DFT results

Q: What does LDA give for the (010) face of CsVO₃ (Pbcm) (6.1 Å film)?
A: The calculated direct gap Eg,dir is 2.963 eV.